Calculated properties

formula, system, method, remark, elastic tensor component C44 [GPa], elastic tensor component C55 [GPa], elastic tensor component C66 [GPa]
Ce-doped polar orthorhombic ZrO2 (Pca2₁) with Ce on 6.25% of cation sites, "(111) film at +2% biaxial strain, one quasi-random Zr30Ce2O64 cell, single domain, axis 1 the long one and 3 along the polarization as counted from fluorite", DFT-PBEsol, not checked against measurements, 72, 59, 95
"Pca2₁ Hf0.5Zr0.5O2 with 6.25% Sc on cation sites, compensated by vacancies on 1.56% of O sites", "(001) film at +1% biaxial strain, one quasi-random Hf15Zr15Sc2O63 cell, single domain, axis 1 the long one and 3 along the polarization as counted from fluorite", DFT (LDA), not checked against measurements, 83, 84, 116
polar orthorhombic (Pca21) ZrO2 with N on 1.56% of the anion sites and F on 1.56% of the anion sites, "stress-free, Zr32O62NF cell, single domain, axis 1 the long one and 3 along the polarization as counted from fluorite", r²SCAN+rVV10, not checked against measurements, 86, 89, 124
Ti-doped polar orthorhombic HfO2 (Pca2₁) with Ti on 12.5% of cation sites, "(001) film at -2% biaxial strain, one quasi-random Hf28Ti4O64 cell, single domain, axis 1 the long one and 3 along the polarization as counted from fluorite", DFT-r2SCAN, not checked against measurements, 96, 99, 150
"polar orthorhombic (Pca2_1) ZrO2, Y on 6.25% of cation sites, Sc on 6.25% of cation sites, compensating O vacancies on 3.12% of O sites", "stress-free, one quasi-random Zr28Y2Sc2O62 cell, single domain, axis 1 the long one and 3 along the polarization as counted from fluorite", DFT-PBEsol, not checked against measurements; a more distorted form of the stress-free polar phase is lower, 67, 63, 92
"Pca2₁ ZrO2 with 6.25% La on cation sites, compensated by vacancies on 1.56% of O sites", "(001) film at -3% biaxial strain, one quasi-random Zr30La2O63 cell, single domain, axis 1 the long one and 3 along the polarization as counted from fluorite", r²SCAN+rVV10, not checked against measurements, 85, 91, 130
"Pca2₁ HfO2 with 3.12% Ca on cation sites, compensated by vacancies on 1.56% of O sites", "(001) film at +1% biaxial strain, one quasi-random Hf31CaO63 cell, single domain, axis 1 the long one and 3 along the polarization as counted from fluorite", r²SCAN+rVV10, not checked against measurements, 91, 83, 119
Si-doped polar orthorhombic HfO2 (Pca2₁) with Si on 3.12% of cation sites, "stress-free, one quasi-random Hf31SiO64 cell, single domain, axis 1 the long one and 3 along the polarization as counted from fluorite", DFT-r2SCAN, not checked against measurements, 87, 73, 116
polar orthorhombic (Pca21) ZrO2 with Bi on 18.8% of the cation sites and compensating vacancies on 4.69% of the O sites, "stress-free, one quasi-random Zr26Bi6O61 cell, single domain, axis 1 the long one and 3 along the polarization as counted from fluorite", DFT-PBEsol, not checked against measurements; a more distorted form of the stress-free polar phase is lower, 64, 25, 76
"La/F co-substituted polar orthorhombic Hf0.5Zr0.5O2, La at 6.25% of the cation sublattice and F at 3.12% of the anion sublattice", "stress-free, one quasi-random Hf15Zr15La2O62F2 cell, single domain, axis 1 the long one and 3 along the polarization as counted from fluorite", DFT-r2SCAN, not checked against measurements, 84, 75, 112
"Pca2₁ ZrO2 with 6.25% Y on cation sites, compensated by vacancies on 1.56% of O sites", "(001) film at +2% biaxial strain, one quasi-random Zr30Y2O63 cell, single domain, axis 1 the long one and 3 along the polarization as counted from fluorite", DFT-r2SCAN, not checked against measurements, 74, 48, 82
polar orthorhombic (Pca21) Hf0.5Zr0.5O2 with Gd on 12.5% of the cation sites and compensating vacancies on 3.12% of the O sites, "(111) film at -2% biaxial strain, one quasi-random Hf14Zr14Gd4O62 cell, single domain, axis 1 the long one and 3 along the polarization as counted from fluorite", DFT-r2SCAN, not checked against measurements, 77, 72, 100
"Pca2₁ ZrO2 with 6.25% Gd on cation sites, compensated by vacancies on 1.56% of O sites", "stress-free, one quasi-random Zr30Gd2O63 cell, single domain, axis 1 the long one and 3 along the polarization as counted from fluorite", DFT-r2SCAN, not checked against measurements, 74, 72, 106
Si-doped polar orthorhombic HfO2 (Pca2₁) with Si on 6.25% of cation sites, "(111) film at -1% biaxial strain, one quasi-random Hf30Si2O64 cell, single domain, axis 1 the long one and 3 along the polarization as counted from fluorite", DFT-PBEsol, not checked against measurements, 80, 61, 95
Ce-doped polar orthorhombic ZrO2 (Pca2₁) with Ce on 12.5% of cation sites, "(111) film at 0% biaxial strain, one quasi-random Zr28Ce4O64 cell, single domain, axis 1 the long one and 3 along the polarization as counted from fluorite", DFT (LDA), not checked against measurements, 79, 80, 113
polar orthorhombic (Pca21) HfO2 with La on 12.5% of the cation sites and compensating vacancies on 3.12% of the O sites, "stress-free, one quasi-random Hf28La4O62 cell, single domain, axis 1 the long one and 3 along the polarization as counted from fluorite", DFT (LDA), not checked against measurements; the polar phase is strongly distorted, 75, 67, 90
"polar orthorhombic (Pca2_1) Hf0.5Zr0.5O2, Al on 3.12% of cation sites, Y on 3.12% of cation sites, compensating O vacancies on 1.56% of O sites", "stress-free, one quasi-random Hf15Zr15AlYO63 cell, single domain, axis 1 the long one and 3 along the polarization as counted from fluorite", DFT (LDA), not checked against measurements, 82, 83, 120
polar orthorhombic ZrO2 with both Sn substitution (6.25% of cation sites) and uncompensated O-site vacancies (1.56% of O sites), "stress-free, one quasi-random Zr30Sn2O63 cell, single domain, axis 1 the long one and 3 along the polarization as counted from fluorite", DFT (LDA), not checked against measurements, 82, 84, 118
"polar orthorhombic HfO2 (Pca2₁) with N on 6.25% of anion sites, charge-compensated by vacancies on 3.12% of O sites", "stress-free, Hf32O58N4 cell, single domain, axis 1 the long one and 3 along the polarization as counted from fluorite", DFT-HSE06, not checked against measurements, 84, 79, 110
polar orthorhombic (Pca21) ZrO2 with Ba on 6.25% of the cation sites and compensating vacancies on 3.12% of the O sites, "(001) film at -2% biaxial strain, one quasi-random Zr30Ba2O62 cell, single domain, axis 1 the long one and 3 along the polarization as counted from fluorite", DFT-r2SCAN, not checked against measurements, 84, 81, 112
"Pca2₁ ZrO2 with 3.12% Zn on cation sites, compensated by vacancies on 1.56% of O sites", "(001) film at -2% biaxial strain, one quasi-random Zr31ZnO63 cell, single domain, axis 1 the long one and 3 along the polarization as counted from fluorite", DFT-r2SCAN, not checked against measurements, 82, 85, 128
polar orthorhombic (Pca21) ZrO2 with Mn on 3.12% of the cation sites and compensating vacancies on 1.56% of the O sites, "stress-free, one quasi-random Zr31MnO63 cell, single domain, axis 1 the long one and 3 along the polarization as counted from fluorite", DFT-PBEsol, not checked against measurements, 75, 76, 110
"Pca2₁ ZrO2 with 6.25% In on cation sites, compensated by vacancies on 1.56% of O sites", "(111) film at -2% biaxial strain, one quasi-random Zr30In2O63 cell, single domain, axis 1 the long one and 3 along the polarization as counted from fluorite", DFT-r2SCAN, not checked against measurements, 81, 81, 111
polar orthorhombic (Pca21) Hf0.5Zr0.5O2 with Gd on 3.12% of the cation sites and F on 1.56% of the anion sites, "stress-free, one quasi-random Zr16Hf15GdO63F cell, single domain, axis 1 the long one and 3 along the polarization as counted from fluorite", DFT-r2SCAN, not checked against measurements, 89, 85, 124